Task: estimate the PBEsol at r2SCAN's lattice result for a Si–Ti defect pair (Si_C–Ti_Si) in 4H-silicon carbide (space group #186) (4H polytype, charge 0, C3v symmetry, atom: the defect's Si, with 3 Si and 1 Ti as neighbours).
Answer: Einstein frequency along the stiffest axis (all other atoms fixed) 458 cm⁻¹